DFT results

| formula | system | functional | remark | thermochemical threshold energy at 0 K [eV] |
|---|---|---|---|---|
| the gas-phase dissociative ionization e⁻ + iPrOH → (CH3)2COH⁺ + H + 2 e⁻ | parent molecule: isopropanol | PBE0-D3(BJ)//ωB97X-D3(BJ) | - | 9.92 |
| gas-phase dissociative electron attachment e⁻ + TiCpMe → TiMe⁻ + Cp | - | r2SCAN-D4//ωB97X-D3(BJ) | not checked against measurements | 3.56 |
| electron-attachment-induced cleavage of vapor-phase C2F into neutral CF and the atomic carbon anion | parent molecule: fluoroethynyl radical | B2GP-PLYP-D3(BJ)//ωB97X-D3(BJ) | not checked against measurements | 3.95 |
| the gas-phase dissociative ionization e⁻ + SiFBr2 → SiFBr⁺ + Br + 2 e⁻ | - | PBE0-D3(BJ)//ωB97X-D3(BJ) | not checked against measurements | 11.98 |
| gas-phase dissociative ionization e⁻ + nBuSH → CH3CH2CH2CH2S + H⁺ + 2 e⁻ | parent molecule: 1-butanethiol | B2GP-PLYP-D3(BJ)//ωB97X-D3(BJ) | not checked against measurements | 17.13 |
| the gas-phase dissociative electron attachment e⁻ + nPrSH → C2H5⁻ + CH2SH | parent molecule: 1-propanethiol | CCSD(T)//ωB97X-D3(BJ) | not checked against measurements | 3.72 |
| gas-phase dissociative electron attachment e⁻ + Co(MeCp)(CO) → Co(MeCp)⁻ + CO | - | r2SCAN-D4//ωB97X-D3(BJ) | not checked against measurements | 1.69 |
| electron-attachment-induced cleavage of vapor-phase PFCl2 into neutral PFCl and the atomic chlorine anion | - | B2GP-PLYP-D3(BJ)//ωB97X-D3(BJ) | not checked against measurements | -0.13 |
| the gas-phase dissociative electron attachment e⁻ + GeHFCl → GeHF⁻ + Cl | - | ωB97M-V//ωB97X-D3(BJ) | not checked against measurements | 1.62 |
| the gas-phase dissociative ionization e⁻ + InH3(PH3) → InH2(PH3) + H⁺ + 2 e⁻ | - | r2SCAN-D4//ωB97X-D3(BJ) | not checked against measurements | 16.58 |
| the gas-phase ion-pair formation e⁻ + RuH4 → RuH3⁺ (rearranged) + H⁻ + e⁻ | - | r2SCAN-D4//ωB97X-D3(BJ) | not checked against measurements | 10.18 |
| Cl⁺ fragment ion production via e⁻ + Y(SiH3)Cl2 → Y(SiH3)Cl + Cl⁺ + 2e⁻ in the gas phase | - | ωB97M-V//ωB97X-D3(BJ) | not checked against measurements | 18.41 |
| the gas-phase dissociative electron attachment e⁻ + MePO3H2 → CH3PO2OH + H⁻ | parent molecule: methylphosphonic acid | r2SCAN-D4//ωB97X-D3(BJ) | not checked against measurements | 3.74 |
| gas-phase ion-pair formation e⁻ + Al(vinyl)3 → Al(vinyl)2⁺ + C2H3⁻ + e⁻ | - | PBE0-D3(BJ)//ωB97X-D3(BJ) | not checked against measurements | 9.56 |
| gas-phase reaction e + Sn(O2CH)2 → Sn(O2CH) + O2CH⁺ + 2e with rearrangement of the cation | - | PBE0-D3(BJ)//ωB97X-D3(BJ) | not checked against measurements | 11.72 |
| gas-phase ion-pair formation e⁻ + GaCl2(dmae) → GaCl2⁻ + dmae⁺ (rearranged) + e⁻ | dmae: 2-dimethylaminoethoxo | r2SCAN-D4//ωB97X-D3(BJ) | not checked against measurements | 6.66 |
| gas-phase dissociative ionization e⁻ + InMe3 → InMe2⁺ + CH3 + 2 e⁻ | - | CCSD(T)//ωB97X-D3(BJ) | not checked against measurements | 8.57 |
| the gas-phase dissociative ionization e⁻ + BCl(NMe2) → BCl⁺ + NMe2 + 2 e⁻ | - | ωB97M-V//ωB97X-D3(BJ) | not checked against measurements | 13.49 |
| gas-phase ion-pair formation e⁻ + RhMeF2 → RhMeF⁺ + F⁻ + e⁻ | - | PBE0-D3(BJ)//ωB97X-D3(BJ) | not checked against measurements | 9.62 |
| the gas-phase ion-pair formation e⁻ + AlH2(NiPr2) → AlH(NiPr2)⁺ + H⁻ + e⁻ | - | B2GP-PLYP-D3(BJ)//ωB97X-D3(BJ) | not checked against measurements | 8.89 |
| gas-phase dissociative ionization e⁻ + MoO2Cl(OtBu) → MoO2Cl + OtBu⁺ (rearranged) + 2 e⁻ | - | ωB97M-V//ωB97X-D3(BJ) | not checked against measurements | 10.09 |
| electron-attachment-induced cleavage of vapor-phase IrClBr2 into neutral IrClBr and the atomic bromine anion | - | PBE0-D3(BJ)//ωB97X-D3(BJ) | not checked against measurements | -1.11 |
| gas-phase reaction e + C2F3 → CF⁺ + CF2 + 2e | parent molecule: trifluorovinyl radical | B2GP-PLYP-D3(BJ)//ωB97X-D3(BJ) | not checked against measurements | 12.04 |
| gas-phase dissociative ionization e⁻ + ZnH(SMe) → ZnH⁺ + SMe + 2 e⁻ | - | PBE0-D3(BJ)//ωB97X-D3(BJ) | not checked against measurements | 11.19 |